crystal	theory	remark	result
cubic Co(100)/tetragonal SnO2(100)	r²SCAN+rVV10 with HSE06 band edges	this method failed a lab check: a barrier's change between two metals on one substrate	E_c − E_F at the interface -0.227 eV; E_F − E_v at the interface 3.08 eV
hexagonal Ti3Al(0001)/trigonal CaO2H2(0001)	r²SCAN+rVV10 with HSE06 band edges	this method failed a lab check: a barrier's change between two metals on one substrate	E_c − E_F at the interface 1.58 eV; E_F − E_v at the interface 4.56 eV
Mo on CdSe(10-10)	r²SCAN with HSE06 band edges	this method failed a lab check: a barrier's change between two contacts on one III–V crystal; this method failed a lab check: a barrier's change between two nitrides or other such compounds on Si or Ge	E_c − E_F at the interface -0.456 eV; E_F − E_v at the interface 1.87 eV
cubic Ir(111)/trigonal MgCl2(0001)	r²SCAN+rVV10 with HSE06 band edges	this method failed a lab check: a barrier's change between two metals on one substrate	E_c − E_F at the interface 3.00 eV; E_F − E_v at the interface 4.00 eV
Ta5Si3 deposited on Si(111)	r²SCAN with HSE06 band edges	-	E_c − E_F at the interface 0.411 eV; E_F − E_v at the interface 0.708 eV
tetragonal In(001)/cubic CuI(100), coincidence cell 4	r²SCAN+rVV10 with HSE06 band edges	this method failed a lab check: a barrier's change between two metals on one substrate	E_c − E_F at the interface 1.86 eV; E_F − E_v at the interface 0.693 eV
Cr3Si deposited on GaP(110)	r²SCAN with HSE06 band edges	this method failed a lab check: a barrier's change between two contacts on one III–V crystal; this method failed a lab check: a barrier's change between two nitrides or other such compounds on Si or Ge	E_c − E_F at the interface 1.14 eV; E_F − E_v at the interface 1.10 eV
cubic HoTl(110)/cubic BeSe(110)	r²SCAN+rVV10 with HSE06 band edges	this method failed a lab check: a barrier's change between two metals on one substrate; 4f levels left out	E_c − E_F at the interface 1.49 eV; E_F − E_v at the interface 1.85 eV
hexagonal Ru(0001)/orthorhombic Pb2OClF(001)	r²SCAN+rVV10 with HSE06 band edges	this method failed a lab check: a barrier's change between two metals on one substrate	E_c − E_F at the interface 0.921 eV; E_F − E_v at the interface 2.42 eV
hexagonal Ti(0001)/monoclinic Ba2Bi2O5(100)	r²SCAN+rVV10 with HSE06 band edges	this method failed a lab check: a barrier's change between two metals on one substrate	E_c − E_F at the interface 0.735 eV; E_F − E_v at the interface 1.99 eV
Er deposited on InAs(110)	r²SCAN with HSE06 band edges	this method failed a lab check: a barrier's change between two contacts on one III–V crystal; this method failed a lab check: a barrier's change between two nitrides or other such compounds on Si or Ge; 4f levels left out	E_c − E_F at the interface -0.412 eV; E_F − E_v at the interface 0.662 eV
Pt(001) coating on orthorhombic perovskite-structured CaZrO3(001)	r²SCAN+rVV10 with HSE06 band edges	-	E_c − E_F at the interface 2.62 eV
orthorhombic TiSi(001)/monoclinic HfO2(10-1)	r²SCAN+rVV10 with HSE06 band edges	this method failed a lab check: a barrier's change between two metals on one substrate	E_c − E_F at the interface 1.45 eV; E_F − E_v at the interface 4.21 eV
Pm-3m LuPd(110) on Fm-3m LiBr(110), fit 2	r²SCAN+rVV10 with HSE06 band edges	this method failed a lab check: a barrier's change between two metals on one substrate	E_c − E_F at the interface 2.12 eV; E_F − E_v at the interface 4.01 eV
tetragonal In(001)/orthorhombic Sb2S3(100)	r²SCAN+rVV10 with HSE06 band edges	this method failed a lab check: a barrier's change between two metals on one substrate	E_c − E_F at the interface 0.219 eV; E_F − E_v at the interface 1.57 eV
orthorhombic YGe3(010)/cubic MgO(100), coincidence cell 2	r²SCAN+rVV10 with HSE06 band edges	this method failed a lab check: a barrier's change between two metals on one substrate	E_c − E_F at the interface 1.57 eV; E_F − E_v at the interface 5.12 eV
single-layer GeSe contacted by MoSi2(110)	r²SCAN+rVV10 with HSE06 band edges	this method failed a lab check: a barrier's change between two contacts, against spectra	E_c − E_F at the interface 0.768 eV; E_F − E_v at the interface 1.10 eV
In deposited on BAs(110)	r²SCAN with HSE06 band edges	this method failed a lab check: a barrier's change between two contacts on one III–V crystal; this method failed a lab check: a barrier's change between two nitrides or other such compounds on Si or Ge	E_c − E_F at the interface 1.55 eV; E_F − E_v at the interface 0.214 eV
cubic VN(100)/cubic GaN(100)	r²SCAN+rVV10 with HSE06 band edges	this method failed a lab check: a barrier's change between two metals on one substrate	E_c − E_F at the interface 1.09 eV; E_F − E_v at the interface 1.91 eV
Zr deposited on CdSe(0001)	r²SCAN with HSE06 band edges	this method failed a lab check: a barrier's change between two contacts on one III–V crystal; this method failed a lab check: a barrier's change between two nitrides or other such compounds on Si or Ge	E_c − E_F at the interface -0.654 eV; E_F − E_v at the interface 2.07 eV
C49-TiSi2 deposited on InGaAs2(110)	r²SCAN with HSE06 band edges	this method failed a lab check: a barrier's change between two contacts on one III–V crystal; this method failed a lab check: a barrier's change between two nitrides or other such compounds on Si or Ge	E_c − E_F at the interface 0.185 eV; E_F − E_v at the interface 0.334 eV
Tb deposited on BeTe(110)	r²SCAN with HSE06 band edges	this method failed a lab check: a barrier's change between two contacts on one III–V crystal; this method failed a lab check: a barrier's change between two nitrides or other such compounds on Si or Ge; 4f levels left out	E_c − E_F at the interface 0.869 eV; E_F − E_v at the interface 1.54 eV
trigonal Ti2O(0001)/cubic AlSb(111)B	r²SCAN+rVV10 with HSE06 band edges	this method failed a lab check: a barrier's change between two metals on one substrate	E_c − E_F at the interface 1.30 eV; E_F − E_v at the interface 0.253 eV
TaN(10-11) (P-62m)/orthorhombic MgGeN2(010)	r²SCAN+rVV10 with HSE06 band edges	this method failed a lab check: a barrier's change between two metals on one substrate	E_c − E_F at the interface 1.90 eV; E_F − E_v at the interface 2.26 eV
W(100) (Im-3m)/tetragonal CuAlTe2(001)	r²SCAN+rVV10 with HSE06 band edges	this method failed a lab check: a barrier's change between two metals on one substrate	E_c − E_F at the interface 1.65 eV; E_F − E_v at the interface 0.456 eV
cubic YRh2(110)/cubic MgS(100), coincidence cell 2	r²SCAN+rVV10 with HSE06 band edges	this method failed a lab check: a barrier's change between two metals on one substrate	E_c − E_F at the interface 1.57 eV; E_F − E_v at the interface 2.26 eV
Fm-3m Pt(100) on F-43m BN(110)	r²SCAN+rVV10 with HSE06 band edges	this method failed a lab check: a barrier's change between two metals on one substrate	E_c − E_F at the interface 3.28 eV; E_F − E_v at the interface 2.51 eV
P6/mmm TiB2(10-12) on Fm-3m MgO(100)	r²SCAN+rVV10 with HSE06 band edges	this method failed a lab check: a barrier's change between two metals on one substrate	E_c − E_F at the interface 2.13 eV; E_F − E_v at the interface 4.56 eV
Re(0001) on HfGeO4(001) (scheelite structure)	r²SCAN+rVV10 with HSE06 band edges	-	E_c − E_F at the interface 2.13 eV
cubic Al(100)/cubic BaSnO3(100)	r²SCAN+rVV10 with HSE06 band edges	this method failed a lab check: a barrier's change between two metals on one substrate	E_c − E_F at the interface -1.46 eV; E_F − E_v at the interface 4.04 eV
hexagonal WN(10-10)/monoclinic ZrO2(110)	r²SCAN+rVV10 with HSE06 band edges	this method failed a lab check: a barrier's change between two metals on one substrate	E_c − E_F at the interface 1.69 eV; E_F − E_v at the interface 3.51 eV
cubic Au(111)/trigonal CaMg2As2(0001)	r²SCAN+rVV10 with HSE06 band edges	this method failed a lab check: a barrier's change between two metals on one substrate	E_c − E_F at the interface 1.28 eV; E_F − E_v at the interface 0.566 eV